- gas-phase dissociative ionization e⁻ + MeCHO → CH3CO⁺ + H + 2 e⁻, parent molecule: acetaldehyde: r2SCAN-D4//ωB97X-D3(BJ) thermodynamic threshold energy at 0 K 10.67 eV
- the gas-phase dissociative electron attachment e⁻ + Al(CH2SiMe3)Cl2 → AlCl2 + CH2SiMe3⁻: B2GP-PLYP-D3(BJ)//ωB97X-D3(BJ) (remark: not checked against measurements) thermodynamic threshold energy at 0 K 2.83 eV
- gas-phase negative ion formation via e⁻ + WOS2 → WOS⁻ + S: B2GP-PLYP-D3(BJ)//ωB97X-D3(BJ) (remark: not checked against measurements) thermodynamic threshold energy at 0 K 2.86 eV
- F⁺ fragment ion production via e⁻ + RuOF2 → RuOF + F⁺ + 2e⁻ in the gas phase: r2SCAN-D4//ωB97X-D3(BJ) (remark: not checked against measurements; a ground state's spin is unsure) thermodynamic threshold energy at 0 K 22.07 eV
- gas-phase dissociative electron attachment e⁻ + HNiPr2 → NHiPr + iPr⁻, parent molecule: diisopropylamine: PBE0-D3(BJ)//ωB97X-D3(BJ) (remark: not checked against measurements) thermodynamic threshold energy at 0 K 3.64 eV
- gas-phase dissociative electron attachment e⁻ + nBuOH → CH3CH2CH2CH2O + H⁻, parent molecule: 1-butanol: CCSD(T)//ωB97X-D3(BJ) (remark: not checked against measurements) thermodynamic threshold energy at 0 K 3.71 eV
- gas-phase dissociative ionization e⁻ + VO(OMe)2 → VO(OMe)⁺ + OCH3 + 2 e⁻: r2SCAN-D4//ωB97X-D3(BJ) (remark: not checked against measurements) thermodynamic threshold energy at 0 K 11.91 eV
- the gas-phase dissociative electron attachment e⁻ + SiH2(iBu) → SiH(iBu)⁻ + H: B2GP-PLYP-D3(BJ)//ωB97X-D3(BJ) (remark: not checked against measurements) thermodynamic threshold energy at 0 K 2.11 eV
- H⁺ fragment ion production via e⁻ + GaH2(NH3) → GaH(NH3) + H⁺ + 2e⁻ in the gas phase: ωB97M-V//ωB97X-D3(BJ) (remark: not checked against measurements) thermodynamic threshold energy at 0 K 15.36 eV
- the gas-phase dissociative electron attachment e⁻ + Rh(NH2)3 → Rh(NH2)2⁻ + NH2: CCSD(T)//ωB97X-D3(BJ) (remark: not checked against measurements; a ground state's spin is unsure) thermodynamic threshold energy at 0 K 1.69 eV
- gas-phase dissociative ionization e⁻ + Ta(NEt)F3 → Ta(NEt)F2⁺ + F + 2 e⁻: ωB97M-V//ωB97X-D3(BJ) (remark: not checked against measurements) thermodynamic threshold energy at 0 K 14.45 eV
- gas-phase negative ion formation via e⁻ + FeI(CO)2 → Fe(CO)2⁻ + I: ωB97M-V//ωB97X-D3(BJ) (remark: not checked against measurements; a ground state's spin is unsure; spin-contaminated) thermodynamic threshold energy at 0 K 2.16 eV
- e + MoBr2(CO)3 → CO + MoBr2(CO)2+ + 2e (dissociative ionization, gas phase): PBE0-D3(BJ)//ωB97X-D3(BJ) (remark: not checked against measurements; a ground state's spin is unsure) thermodynamic threshold energy at 0 K 9.45 eV
- gas-phase dissociative electron attachment e⁻ + GaH(NMe3) → Ga(NMe3) + H⁻: B2GP-PLYP-D3(BJ)//ωB97X-D3(BJ) (remark: not checked against measurements) thermodynamic threshold energy at 0 K 2.30 eV
- the gas-phase dissociative ionization e⁻ + PH2(OtBu) → PH(OtBu)⁺ + H + 2 e⁻: B2GP-PLYP-D3(BJ)//ωB97X-D3(BJ) (remark: not checked against measurements) thermodynamic threshold energy at 0 K 10.47 eV
- gas-phase dissociative electron attachment e⁻ + TaCl4(StBu) → TaCl3(StBu)⁻ + Cl: ωB97M-V//ωB97X-D3(BJ) (remark: not checked against measurements) thermodynamic threshold energy at 0 K 1.74 eV
- gas-phase dissociative electron attachment e⁻ + Te(iPr)F → Te(iPr) + F⁻: ωB97M-V//ωB97X-D3(BJ) (remark: not checked against measurements; a structure keeps a stray imaginary mode) thermodynamic threshold energy at 0 K 0.24 eV
- ion-pair production in the gas phase (e + IO2 → IO⁺ + O⁻ + e): PBE0-D3(BJ)//ωB97X-D3(BJ) (remark: not checked against measurements) thermodynamic threshold energy at 0 K 10.71 eV
- gas-phase dissociative electron attachment e⁻ + ZnMe(NHMe) → ZnMe + NHMe⁻: CCSD(T)//ωB97X-D3(BJ) (remark: not checked against measurements) thermodynamic threshold energy at 0 K 2.99 eV
- electron-induced heterolysis Hf(SH)2 → Hf(SH)⁺ + SH⁻ in the gas phase: B2GP-PLYP-D3(BJ)//ωB97X-D3(BJ) (remark: not checked against measurements) thermodynamic threshold energy at 0 K 8.64 eV
- gas-phase negative ion formation via e⁻ + YCl2(NCO) → YCl(NCO)⁻ + Cl: B2GP-PLYP-D3(BJ)//ωB97X-D3(BJ) (remark: not checked against measurements) thermodynamic threshold energy at 0 K 3.68 eV
- gas-phase dissociative electron attachment e⁻ + SiMeF2 → SiMeF + F⁻: B2GP-PLYP-D3(BJ)//ωB97X-D3(BJ) (remark: not checked against measurements) thermodynamic threshold energy at 0 K 1.86 eV
- gas-phase dissociative ionization e⁻ + SnCl2(NCMe) → SnCl2 + MeCN⁺ + 2 e⁻, NCMe: acetonitrile: PBE0-D3(BJ)//ωB97X-D3(BJ) (remark: not checked against measurements) thermodynamic threshold energy at 0 K 12.40 eV
- gas-phase dissociative electron attachment e⁻ + Ga(OMe) → Ga + OCH3⁻: CCSD(T)//ωB97X-D3(BJ) (remark: not checked against measurements) thermodynamic threshold energy at 0 K 2.60 eV
- gas-phase ion-pair formation e⁻ + GeMe2I → GeMe2⁺ + I⁻ + e⁻: PBE0-D3(BJ)//ωB97X-D3(BJ) (remark: not checked against measurements) thermodynamic threshold energy at 0 K 6.85 eV
- gas-phase dissociative electron attachment e⁻ + SeCl(NMe2) → SeCl⁻ + NMe2: CCSD(T)//ωB97X-D3(BJ) (remark: not checked against measurements) thermodynamic threshold energy at 0 K -0.04 eV
- gas-phase dissociative electron attachment e⁻ + Nb(NtBu)(NEt2)3 → Nb(NEt2)3 + NtBu⁻: B2GP-PLYP-D3(BJ)//ωB97X-D3(BJ) (remark: not checked against measurements) thermodynamic threshold energy at 0 K 5.89 eV
- gas-phase dissociative ionization e⁻ + RhCp(SMe2) → RhCp⁺ + Me2S + 2 e⁻: PBE0-D3(BJ)//ωB97X-D3(BJ) (remark: not checked against measurements; a ground state's spin is unsure) thermodynamic threshold energy at 0 K 7.91 eV
- ion-pair production in the gas phase (e + CHClBr2 → CClBr2⁺ + H⁻ + e): PBE0-D3(BJ)//ωB97X-D3(BJ) (remark: not checked against measurements) thermodynamic threshold energy at 0 K 11.08 eV
- gas-phase reaction e + Zn(OH) → Zn⁺ + OH + 2e: B2GP-PLYP-D3(BJ)//ωB97X-D3(BJ) (remark: not checked against measurements) thermodynamic threshold energy at 0 K 11.09 eV
- gas-phase dissociative ionization e⁻ + BMe2(SiCl3) → BMe2⁺ + SiCl3 + 2 e⁻: B2GP-PLYP-D3(BJ)//ωB97X-D3(BJ) (remark: not checked against measurements) thermodynamic threshold energy at 0 K 9.78 eV
- the gas-phase dissociative electron attachment e⁻ + PCl2(SH) → PCl(SH) + Cl⁻: CCSD(T)//ωB97X-D3(BJ) (remark: not checked against measurements) thermodynamic threshold energy at 0 K -0.33 eV